{"compound": "SrAlSi (strontium aluminum silicide)", "space_group": "P4/nmm, tetragonal", "method": "r²SCAN", "E_form [eV atom⁻¹]": -0.32}
{"compound": "Cu5InSb (copper indium antimonide)", "space_group": "P4/mmm, tetragonal", "method": "GGA-PBEsol", "E_form [eV atom⁻¹]": 0.10}
{"compound": "Hf2SSe2Te", "space_group": "P3m1", "method": "rev-vdW-DF2", "E_form [eV atom⁻¹]": -1.39}
{"compound": "PbCd5S6 (lead cadmium sulfide)", "space_group": "R3, rhombohedral", "method": "SevenNet-0 (machine-learned potential)", "E_form [eV atom⁻¹]": -0.59}